Calculated properties

## Mg$_2$FeIrO$_6$ (R3)
r²SCAN+U results
log moment slope with log volume: 0.38
hydrostatic bulk modulus: 181 GPa

## Y$_2$Sc$_2$Sn$_2$N (I4/mmm)
r2SCAN results
log moment slope with log volume: 0.38
hydrostatic bulk modulus: 85.9 GPa

## Mg13Mn (C2/m)
r2SCAN results
log moment slope with log volume: 0.37
hydrostatic bulk modulus: 39.4 GPa

## Y2MnC2 (Pnma)
r2SCAN results
log moment slope with log volume: 4.52
hydrostatic bulk modulus: 111 GPa

## EuOs4B4 (P42/n)
r2SCAN results
log moment slope with log volume: 0.24
hydrostatic bulk modulus: 258 GPa

## V$_6$FePd (Pm-3)
r2SCAN results
log moment slope with log volume: 3.71
hydrostatic bulk modulus: 199 GPa

## Sc2CoCuC (P4/mmm)
r2SCAN results
log moment slope with log volume: 7.49
hydrostatic bulk modulus: 126 GPa

## Cu$_2$MgMnS$_4$ (I-42m)
r2SCAN results
log moment slope with log volume: 1.02
hydrostatic bulk modulus: 70.9 GPa

## FeIr$_3$ (P6$_3$/mmc)
r2SCAN results
log moment slope with log volume: 0.86
hydrostatic bulk modulus: 306 GPa

## TiNbPd$_2$ (P4/mmm)
r2SCAN results
log moment slope with log volume: 1.08
hydrostatic bulk modulus: 185 GPa

## CrPt9Sb2 (P4/mmm)
r2SCAN results
log moment slope with log volume: 0.18
hydrostatic bulk modulus: 209 GPa

## ScVFe (Imma)
r2SCAN results
log moment slope with log volume: 1.59
hydrostatic bulk modulus: 98.9 GPa

## Mn$_3$Ni$_{20}$P$_6$ (Fm-3m)
r2SCAN results
log moment slope with log volume: 0.18
hydrostatic bulk modulus: 199 GPa

## Ba$_2$PtInO$_6$ (R-3m)
r2SCAN results
log moment slope with log volume: 0.08
hydrostatic bulk modulus: 116 GPa

## Fe2PdPt (P4/mmm)
r2SCAN results
log moment slope with log volume: 0.33
hydrostatic bulk modulus: 199 GPa

## EuNi$_5$In (R-3m)
r2SCAN results
log moment slope with log volume: 0.67
hydrostatic bulk modulus: 127 GPa

## Mn2TiTe4 (C2/m)
r2SCAN results
log moment slope with log volume: 0.21
hydrostatic bulk modulus: 49.7 GPa

## Ni$_9$InGa$_2$ (P4/mmm)
r2SCAN results
log moment slope with log volume: 1.14
hydrostatic bulk modulus: 191 GPa

## Mn$_3$Ni$_2$RhAs$_3$ (Amm2)
r2SCAN results
log moment slope with log volume: 0.59
hydrostatic bulk modulus: 129 GPa

## Ti$_2$CrNiRh$_2$Al$_2$ (P-4m2)
r2SCAN results
log moment slope with log volume: 2.36
hydrostatic bulk modulus: 173 GPa

## Hf$_2$MnCo (P4/mmm)
r2SCAN results
log moment slope with log volume: 2.99
hydrostatic bulk modulus: 158 GPa

## Bi$_3$Mn$_2$O$_7$ (P2$_1$)
r²SCAN+U results
log moment slope with log volume: 0.07
hydrostatic bulk modulus: 45.9 GPa

## Sc$_2$Mo (C2/m)
r2SCAN results
log moment slope with log volume: 0.04
hydrostatic bulk modulus: 80.3 GPa

## Co$_5$ZnAl$_2$B$_2$ (P4/mbm)
r2SCAN results
log moment slope with log volume: 5.21
hydrostatic bulk modulus: 212 GPa

## CoRhAs (Pnma)
r2SCAN results
log moment slope with log volume: 2.51
hydrostatic bulk modulus: 201 GPa

## Ca$_4$Mg$_3$FeSi$_8$O$_{24}$ (P1)
r²SCAN+U results
log moment slope with log volume: -0.01
hydrostatic bulk modulus: 111 GPa

## ZnNi$_2$O$_3$(O$_2$) (Pmmn)
r²SCAN+U+rVV10 results
log moment slope with log volume: 0.16
hydrostatic bulk modulus: 34.4 GPa

## NiInO$_3$ (Pnma)
r²SCAN+U results
log moment slope with log volume: 1.28
hydrostatic bulk modulus: 183 GPa

## ScCr$_2$Ga$_4$ (I4/mmm)
r2SCAN results
log moment slope with log volume: 1.07
hydrostatic bulk modulus: 88.3 GPa

## Ca$_2$RhZrO$_6$ (P2$_1$/c)
r2SCAN results
log moment slope with log volume: 0.13
hydrostatic bulk modulus: 176 GPa

## Cu3CoSe4 (P-43m)
r2SCAN results
log moment slope with log volume: 0.44
hydrostatic bulk modulus: 37.5 GPa

## Ba$_3$Mg (P4/mmm)
r2SCAN results
log moment slope with log volume: 0.56
hydrostatic bulk modulus: 10.7 GPa